DFT (PBEsol) predicts that Si-site Ta at the symmetric tilt grain boundary with (114) boundary plane and [11̄0] tilt axis in C11b WSi₂ (A = 0.82 nm² per solute) (remark: not checked against measurements) has an E_seg at the most stable segregation site, relative to a substitutional site in bulk WSi₂ (negative if bound) of -2.05 eV.